Calculated properties

## V7Rh (Im-3m, cubic), Au_Rh center, 1 in 4
r²SCAN results
density of states N(E) averaged over approximately E_F ± 0.4 eV: 1.166 states/eV per atom

## Zr3RhCu2Al3 (P-62m, hexagonal), Ga_Al center, 16.7% Ga
WC results
density of states N(E) averaged over approximately E_F ± 0.4 eV: 0.764 states/eV per atom

## MgTiZn2 (P4/mmm), Li substituting for Zn, 1 in 16
HSE results
density of states N(E) averaged over approximately E_F ± 0.4 eV: 0.409 states/eV per atom

## Ge7Si2C3 (Cm, monoclinic), Si_Ge^{0} center (site 4 of 7), 36-atom cell
GGA-PBEsol results
density of states N(E) averaged over approximately E_F ± 0.4 eV: 0.095 states/eV per atom

## hexagonal WC, Mg_W center, 4.17% Mg
r2SCAN+SOC results
density of states N(E) averaged over approximately E_F ± 0.4 eV: 0.229 states/eV per atom

## YCu2Al3 (P6/mmm, hexagonal), Ca_Y center, 1 in 6
r²SCAN results
density of states N(E) averaged over approximately E_F ± 0.4 eV: 0.245 states/eV per atom

## YSi2 (Fddd, orthorhombic)
GGA-PBEsol results
density of states N(E) averaged over approximately E_F ± 0.4 eV: 0.414 states/eV per atom

## Sc2Ru4GaAl (P4/mmm, tetragonal), Ru_Sc^{0} center (site 1 of 2), 32-atom cell
HSEsol results
density of states N(E) averaged over approximately E_F ± 0.4 eV: 0.777 states/eV per atom

## RuCuSn4 (Fmmm, orthorhombic), Cd_Sn center, 1 in 16
SOGGA results
density of states N(E) averaged over approximately E_F ± 0.4 eV: 0.419 states/eV per atom

## In2GaTe3 (P-3m1), neutral In vacancy, 24-atom cell
optB86b-vdW results
density of states N(E) averaged over approximately E_F ± 0.4 eV: 0.406 states/eV per atom

## Cu2FeGeSe4 (Fmm2, orthorhombic), Bi_Ge center, 1 in 4
GGA-PBEsol results
density of states N(E) averaged over approximately E_F ± 0.4 eV: 0.429 states/eV per atom
spin polarisation near the Fermi level: -8.50 %
M_tot per cell: 0.265 Bohr magnetons
largest atomic spin magnetic moment: 3.011 Bohr magnetons

## HfPd14Ag (P4/mmm, tetragonal), V_Pd^{0} center (site 2 of 5), 32-atom cell
r2SCAN+SOC results
density of states N(E) averaged over approximately E_F ± 0.4 eV: 1.027 states/eV per atom

## Ag5InSn (C2/c, monoclinic), V_In^{0} center, 28-atom cell
HSEsol results
density of states N(E) averaged over approximately E_F ± 0.4 eV: 0.243 states/eV per atom

## CaCuO2 (Cmcm, orthorhombic)
r2SCAN+D3(BJ)-ATM results
remark: doubtful: the k-points may have missed a band edge, or a crossing of bands
density of states N(E) averaged over approximately E_F ± 0.4 eV: 0.173 states/eV per atom

## HfWSi2C4 (Cm, monoclinic)
r²SCAN results
density of states N(E) averaged over approximately E_F ± 0.4 eV: 0.332 states/eV per atom

## HfZr4NbN6 (P3m1, trigonal), Se_N center (site 6 of 6), 1 in 18
HSE03 results
density of states N(E) averaged over approximately E_F ± 0.4 eV: 0.290 states/eV per atom